Computed values

Within non-SCC DFTB (tight binding), orthorhombic tridymite (silicon dioxide) in C222_1 ((001) in-plane biaxial strain of +0.75%) is found to have an energy relative to the unstrained cell of 0.362 meV/atom and a mean in-plane stress, positive in tension of 0.558 GPa.

Within DFT (PBE), β-beryllia ((001) in-plane biaxial strain of -1%) is found to have an energy relative to the unstrained cell of 1.884 meV/atom and a mean in-plane stress, positive in tension of -4.138 GPa.

Al3Co in P4/mmm ((001) in-plane biaxial strain of +2.4%) was studied in PET-OMat-S (machine-learned potential), where its energy relative to the unstrained cell equals 12.31 meV/atom and its mean in-plane stress, positive in tension equals 4.368 GPa.

InGa4N5 in R-3m ((0001) in-plane biaxial strain of -0.5%) was studied in PET-OMat-S (machine-learned potential), where its energy relative to the unstrained cell equals 0.748 meV/atom and its mean in-plane stress, positive in tension equals -2.359 GPa.

Within PBEsol+U, Sr2HfTiO6 in I4/m (+2% biaxial strain in the (110) plane) is found to have an energy relative to the unstrained cell of 11.87 meV/atom and a mean in-plane stress, positive in tension of 7.151 GPa.

NiRu2 in C2/m (-1.5% biaxial strain parallel to (001), zero out-of-plane strain) was studied in MACE-MPA-0 (machine-learned potential), where its energy relative to the unstrained cell equals 12.19 meV/atom and its mean in-plane stress, positive in tension equals -10.55 GPa.

Within Stillinger-Weber (force field), Zn5Se2Te3 in I-4m2 (+3% uniaxial strain parallel to [001]) is found to have an energy relative to the unstrained cell of 4.222 meV/atom and a uniaxial stress, positive in tension of 1.762 GPa.

Within PET-OMat-S (machine-learned potential), thortveitite-type lutetium pyrosilicate (-1.2% uniaxial strain parallel to [100]) is found to have an energy relative to the unstrained cell of 1.289 meV/atom and a uniaxial stress, positive in tension of -2.691 GPa.

Within DFT (PBEsol), Cu2GaAlO4 in P-3m1 (-0.5% uniaxial strain along [11-20]) is found to have an energy relative to the unstrained cell of 0.235 meV/atom and a uniaxial stress, positive in tension of -1.161 GPa.

Within DFT (PBE), Ru3RhCo2Al6 in Cm (-3.6% biaxial strain in the (001) plane) is found to have an energy relative to the unstrained cell of 47.33 meV/atom and a mean in-plane stress, positive in tension of -17.44 GPa.

Within MACE-MPA-0 (machine-learned potential), SnGeSi2O8 in C2 ((010) in-plane biaxial strain of -2%) is found to have an energy relative to the unstrained cell of 1.778 meV/atom and a mean in-plane stress, positive in tension of -0.839 GPa.

Within SevenNet-l3i5 (machine-learned potential), MgZnSe2 in P3m1 (+2.25% uniaxial strain along [0001], other dimensions held) is found to have an energy relative to the unstrained cell of 3.515 meV/atom and a uniaxial stress, positive in tension of 1.954 GPa.